{"formula": "amorphous In-Zn oxide (In:Zn = 1:1)", "case": "In atom (bonded to 6 O at 2.13 to 2.28 Å), defect-free, quenched sample 4", "xc": "r²SCAN with semicore states", "remark": "such values missed their lab check, which had only other elements; a learned potential made the glass; the sign means little, as η is near 1", "¹¹⁵In quadrupolar coupling constant C_Q [MHz]": -93}
{"formula": "gas-phase dissociative electron attachment e⁻ + Si(OMe)2 → Si(OMe) + OCH3⁻", "xc": "CCSD(T)//ωB97X-D3(BJ)", "remark": "not checked against measurements", "0 K thermochemical threshold energy [eV]": 3.29}
{"formula": "the gas-phase dissociative ionization e⁻ + FCO → CO⁺ + F + 2 e⁻", "xc": "B2GP-PLYP-D3(BJ)//ωB97X-D3(BJ)", "remark": "not checked against measurements", "0 K thermochemical threshold energy [eV]": 15.53}
{"formula": "Ge", "sg": "Fd-3m", "case": "under a constant hydrostatic pressure of 8 GPa, in tension along [100], other stresses relaxed, stress and strain counted from the hydrostatic state", "xc": "DFT (r2SCAN)", "frequency of the softest non-translational phonon mode in a small supercell under 15% tensile strain (negative values denote imaginary modes) [THz]": 1.86, "frequency of the softest non-translational phonon mode in a small supercell under 20% tensile strain (negative values denote imaginary modes) [THz]": 1.58}
{"formula": "wurtzite-type Al0.75Sc0.25N with yttrium substituted on 12.5% of the cation sites", "case": "fully relaxed, single Al30Sc12Y6N48 SQS, single domain", "xc": "DFT-LDA", "remark": "not checked against measurements", "elastic stiffness C11 [GPa]": 275, "elastic stiffness C12 [GPa]": 155, "elastic stiffness C13 [GPa]": 134, "elastic stiffness C33 [GPa]": 190, "elastic stiffness C44 [GPa]": 95}
{"formula": "amorphous InGaZnO4 of low density (5.53 g/cm³)", "case": "O atom (bonded to 1 In, 1 Ga and 1 Zn; 2.73 Å from the defect) at an O vacancy holding one H (charge +1; as H on metal; the missing O was bonded to 1 In and 2 Ga; nearest metals Ga at 1.8 Å, Ga at 1.8 Å, In at 2.2 Å, Zn at 3.4 Å and In at 3.4 Å)", "xc": "LAK on r²SCAN geometries", "remark": "such values missed their lab check; a learned potential made the glass", "¹⁷O quadrupolar coupling constant C_Q [MHz]": 5.25}
{"formula": "reaction Ru(dmpd)2(g) + 39 O3(g) → Ru(s) + 14 CO2(g) + 39 O2(g) + 11 H2O(g)", "case": "dmpd: 2,4-dimethylpentadienyl", "xc": "CCSD(T) with measured sublimation enthalpies", "ΔH(298 K) of reaction [eV]": -144.54}
{"formula": "solid Ru(tfac)2(CO)2", "case": "type: molecular crystal, space group: P-1, Z (primitive): 2, model: ordered (actual crystal disordered)", "xc": "rev-vdW-DF2", "remark": "this method missed its lab check on differences between like compounds", "zero-point energy contribution to the sublimation enthalpy [kJ mol⁻¹]": -3.1}
{"formula": "wurtzite GaN", "sg": "P63mc", "case": "B on Ga's site next to a vacancy of Ga, net spin 3 μB at charge 0 and 2 μB at charge -1, in a metastable form at charge -1", "xc": "hybrid DFT (HSE06)", "remark": "the spin is unsure; other motions may carry the capture; the carrier moves to other atoms on the way, and a lower barrier may exist; such barriers missed their lab check, and real ones can be far lower", "Marcus barrier height for electron trapping at the defect with charge 0 [eV]": 0.84}
{"formula": "clean (2 × 1) Si(001) surface", "case": "band of the wag of SiH2 bonded to C and Ge (mixed with the rock of CH3 bonded to Si; one mode per cell) at the reacting site after the step SiH3CH3(g) → SiH2CH3* + H* (at the two atoms of one dimer (bare Si and bare Ge)), simulation cell of 2.4 nm²", "xc": "r²SCAN+rVV10", "remark": "the product may have lower forms", "harmonic wavenumber [1/cm]": 669, "harmonic band position after H → D exchange [1/cm]": 492}
{"formula": "SiGe etching by aqueous OH⁻ plus N(CH3)4⁺ (cluster SiH2(GeH3)-GeH3, Si-Ge bond broken)", "case": "3 additional explicit water molecules, 1 M preassociated etchant, associative pathway", "xc": "ωB97M-V/SMD//B3LYP-D4", "remark": "this method missed its lab check; the change with temperature is unreliable; a structure keeps a stray imaginary mode; the vibrations don't confirm a saddle; ωB97M-V's barriers for Ge and SiGe are far above those from measured etch rates", "free energy of activation ΔG_act (80 °C, max. rise from reactants or any prior minimum) [kJ mol⁻¹]": 57.9, "common logarithm of the transition-state theory (TST) rate per bond per second with 1 molar pre-associated etchant at 80 °C": 4.3}
{"formula": "the reaction ring-C6* → chain-C6* on Al/Ni-terminated NiAl(110)", "case": "chain-C6: a chain of bare carbon atoms, ring-C6: a ring of bare carbon atoms", "xc": "harmonic transition-state theory on RPBE//rev-vdW-DF2", "log10 of the forward rate constant in s⁻¹ at 200 °C": 8.3, "log10 of the forward rate constant in s⁻¹ at 300 °C": 9.2, "log10 of the forward rate constant in s⁻¹ at 400 °C": 9.9, "300 °C reverse rate constant, log10(k/s⁻¹)": -8.0}
{"formula": "2H-WSe2", "sg": "P63/mmc", "case": "interstitial Li", "xc": "r²SCAN+rVV10 with HSE06 band edges", "remark": "a lower state may be missing", "highest stable charge state [e]": 1, "lowest stable charge state q [e]": 0.00}
{"formula": "non-crystalline In–Ga–Zn oxide with [In]:[Ga]:[Zn] = 1:3:2", "case": "Ga atom (neighbours O at 1.82, 1.83, 1.87 and 1.88 Å; nearest metal Ga at 2.91 Å; 4.63 Å from the defect) at an O vacancy (charge +1; the missing O was bonded to 3 Ga; nearest metals Ga at 1.9 Å, Ga at 1.9 Å, Ga at 2.1 Å, Ga at 3.5 Å and Ga at 3.6 Å)", "xc": "HSE06 on r²SCAN geometries", "remark": "not checked against measurements; a learned potential made the glass; this method's Ga and In couplings were 30 to 70% too small in two measured radicals; the isotropic part lacks core polarization; this form is never the stable one in HSE06", "⁶⁹Ga isotropic hyperfine coupling constant [MHz]": 56.3, "principal ⁶⁹Ga hyperfine coupling constant of smallest magnitude [MHz]": 54.3, "⁶⁹Ga hyperfine principal value (intermediate in magnitude) [MHz]": 54.5, "largest-magnitude principal value of the ⁶⁹Ga hyperfine tensor [MHz]": 60.0}
{"formula": "(di-sec-butylamino)silane adsorbed on bare Cu(111)", "case": "molecularly adsorbed at 1.14 per nm²", "xc": "rev-vdW-DF2", "length of the shortest adsorbate-to-surface Si-Cu bond [Å]": 2.41}
{"formula": "Dy2O3", "sg": "Ia-3", "case": "Si on O's site", "xc": "DFT (r2SCAN)", "remark": "this charge state isn't settled; 4f moments left out", "Si local moment for q = +5 (PAW sphere) [Bohr magnetons]": 0.00, "Si local moment for q = +3 (PAW sphere) [Bohr magnetons]": 0.02}
{"formula": "free pair of neutral vanadium and krypton atoms", "case": "lowest-energy state found, zero impact parameter, as a function of c.m. collision energy", "xc": "scalar-relativistic PBE0", "remark": "not checked against measurements", "closest-approach distance at 1 eV [Å]": 2.203, "closest-approach distance at 3 eV [Å]": 1.945, "closest-approach distance at 10 eV [Å]": 1.648, "closest-approach distance at 30 eV [Å]": 1.362, "closest-approach distance at 100 eV [Å]": 1.056, "closest-approach distance at 300 eV [Å]": 0.807}
{"formula": "clean (110) surface of RuAl", "case": "intact adsorbed CpH, adsorption density 1.00 nm⁻²", "xc": "r²SCAN on r²SCAN+rVV10 geometries", "Φ_(surface+adsorbate) [eV]": 4.11}
{"formula": "pre-reaction complex for RuO4 + Si(NH2)(OSiH3)3 → RuO3(OSi(OSiH3)3)(NH2) in the gas phase", "case": "singlet; second reactant: a molecular model of an amino group on oxide; surface modeled: silicon oxynitride", "xc": "ωB97X-D3(BJ)", "interatomic distance R(Si-N) for the bond cleaved during the reaction [Å]": 1.71, "MBO(Si–N) for the bond broken during the reaction": 1.24, "Ru-N bond distance (bond that forms during the reaction) [Å]": 3.09, "Mayer bond index of the Ru-N bond that the reaction creates": 0.08, "Si-O bond distance (bond that forms during the reaction) [Å]": 3.25, "Mayer bond index of the Si-O bond that the reaction creates": 0.00}
{"formula": "amorphous Ga-Zn oxide (Ga:Zn = 1:2)", "case": "O atom (bonded to 1 Ga and 3 Zn at 1.83 to 2.13 Å), defect-free, quenched sample 2", "xc": "r²SCAN with semicore states", "remark": "such values missed their lab check; a learned potential made the glass", "¹⁷O quadrupolar coupling constant C_Q [MHz]": 3.74}
{"formula": "amorphous Si3N4 film surface with NH2 and NH site densities of 4.3 and 4.3 nm⁻², respectively", "case": "reaction N-H* + Hf(NEtMe)4 → N-Hf(NEtMe)3* + HNEtMe (Hf(NEtMe)4 = tetrakis(ethylmethylamido)hafnium) at a full inhibitor layer of acetylacetone (enol) (bound by Hacac + NH2* → C5H7O2* + NH3; 3.4 per nm²), less one molecule per cell,, A = 1.16 nm², P = 10 Pa", "xc": "transition-state theory on rev-vdW-DF2//r²SCAN+rVV10", "remark": "not checked against measurements; crowded by its periodic images; from a constrained structure, not a true saddle; its edge-sharing tetrahedra may be unusually reactive; one patch of a glass that a learned potential made; the slab has a lower form; with estimated vibrations", "Arrhenius activation energy of the reaction from the adsorbed state at 250 °C [eV]": 2.67, "common logarithm of the forward reaction rate coefficient (per second, from the adsorbed state) at 250 °C": -12.7}
{"formula": "CHNH(ads) → CNH(ads) + H(ads) on Si-terminated TaSi2(10-12)", "xc": "harmonic transition-state theory on r²SCAN+rVV10//rev-vdW-DF2", "remark": "the same calculation in rev-vdW-DF2 missed its lab check on barriers; the surface itself rearranges", "log10 of the forward rate constant in s⁻¹ at 200 °C": 1.9, "log10 of the forward rate constant in s⁻¹ at 300 °C": 4.0, "log10 of the forward rate constant in s⁻¹ at 400 °C": 5.4, "log₁₀(k_−1/s⁻¹), reverse step, per site with θ = 1 for each reacting adsorbate, T = 300 °C": 3.4}
{"formula": "acid dissociation [MoOF(OH)2(H2O)2] ⇌ [MoOF(OH)3]⁻ + H2O + H⁺ in aqueous solution", "xc": "PBE0-D3(BJ)/SMD//B3LYP-D4 with 12 explicit outer waters", "remark": "the same calculation in ωB97M-V/SMD missed its lab check; the method's mean absolute error on like measurements is 2.2 log units", "pKa value at 25 °C": 5.2}
{"formula": "C15 YRh2", "case": "relaxed using the r2SCAN functional", "xc": "r²SCAN + SOC", "average Fermi velocity [×10⁵ m/s]": 4.27}
{"formula": "near-interfacial O_i defect in an a-Al2O3/a-InGa3Zn2O8 stack", "case": "0.9 Å into the amorphous InGa3Zn2O8 from interface 2, bonded to 1 Al + 1 Ga + 1 O at charge +2, bonded to 1 Ga + 1 In + 1 Zn at charge -2", "xc": "DFT (r2SCAN)", "remark": "one site in one model; shallow levels aren't counted; includes a wider rearrangement of the stack; the defect moves or rebonds away from this site; its depth differs with its charge", "equilibrium trap charge state with EF at Ev of a-InGa3Zn2O8 [e]": 0.00, "equilibrium defect charge in the n-type limit, EF = EC of amorphous InGa3Zn2O8 [e]": -2}
{"formula": "initially bare monoclinic HfO2(-111), after adsorbing 0.8 HBr per nm²", "case": "1.31 nm² cell", "xc": "r²SCAN+rVV10", "pre-modification mean Bader charge of surface O that becomes bonded to 1 added H [e]": -1.25, "mean net atomic charge (Bader) after modification, surface O with 1 added H neighbours [e]": -1.30, "mean O–Hf back-bond length before modification, for back bonds that stay intact, surface O bonded to 1 of the added H [Å]": 1.968, "mean O–Hf back-bond length after modification, intact back bonds of surface O bonded to 1 added H [Å]": 2.157}
{"formula": "the reaction 5 Nb(CH3)3Cl2(g) + 3 SiCl4(g) + 37/2 H2(g) → Nb5Si3(s) + 15 CH4(g) + 22 HCl(g)", "xc": "ωB97M-V with measured sublimation enthalpies and rev-vdW-DF2's formation energy of the solid", "remark": "this method missed its lab check", "ΔH(298 K) of reaction [eV]": -6.12}
{"formula": "the reaction CH3CHCH2* → CH2CHCH2* + H* on Co/Si-terminated CoSi(100) precovered with 15.4 Si per nm²", "case": "1.17 nm² cell", "xc": "rev-vdW-DF2", "remark": "this method missed its lab check on clean surfaces' barriers; the surface itself rearranges; the layer rearranges into a higher form than its reference, and a lower one may exist; the barrier may be too high, as the path starts above the reactants' lowest state", "Ea,rev (from separately adsorbed products) [eV]": 1.82}
{"formula": "gaseous RuO", "xc": "ωB97M-V//PBE0-D3(BJ)", "remark": "spin-orbit coupling is treated only roughly", "ground-state 2S+1": 5}
{"formula": "α-cristobalite SiO2(101) with 4.9 single silanols per nm²", "case": "band of the Si-O stretch of OH bonded to Si (mixed with the bend of OH bonded to Si; motion of the slab's own bonds; the lower in wavenumber of 2 such; 2 modes per cell) at the reacting site before the step O-MoCl4* + H2O → O-MoCl3(OH)* + HCl (earlier: MoCl5 binds at O-H and loses Cl as HCl), 1.6 nm² cell", "xc": "DFT (PBEsol)", "remark": "not checked against measurements", "infrared band strength per cell for out-of-plane polarisation [km/mol]": 33}
{"formula": "3C-gallium phosphide", "case": "interstitial magnesium atom, charge state +2, free-carrier scattering neglected", "xc": "r²SCAN + T-matrix and Boltzmann transport", "remark": "this method missed its lab check on dopants that give free carriers; the defect's scattering is probably a little low", "lattice thermal conductivity κL (300 K, 1e17 defects/cm³) [W/m·K]": 104, "phonon thermal conductivity at room temperature and a defect density of 1 × 10¹⁸ cm⁻³ [W/m·K]": 103, "lattice thermal conductivity (LTC) with 1 × 10^19 defects/cm^3 at room temperature [W/m·K]": 93.5, "phonon thermal conductivity at room temperature and a defect density of 1 × 10²⁰ cm⁻³ [W/m·K]": 59.4, "κL at room temperature with 1 × 10²¹ defects/cm³ [W/m·K]": 26.6}
{"formula": "monoclinic zirconia", "case": "nitrogen at the oxygen position complexed with a vacancy on the oxygen sublattice, charge 0, spin 1/2, on the O site with 4 Zr at a mean 2.21 Å and the O site with 3 Zr at a mean 2.09 Å, about C1 symmetry, nucleus: O with 4 Zr at 2.17 to 2.29 Å, 6.12 Å from the atom with the most spin", "xc": "hybrid DFT (HSE06)", "isotropic ¹⁷O hyperfine constant A_iso [MHz]": -8.90, "¹⁷O axial hyperfine parameter b with A∥ = a + 2b [MHz]": -0.97, "e²qQ/h for ¹⁷O [MHz]": -0.90, "asymmetry parameter η": 0.48, "spin density integrated over the atom's Voronoi cell [electrons]": 0.007, "l = 0 projected spin population in the atom's PAW sphere [electrons]": 0.001}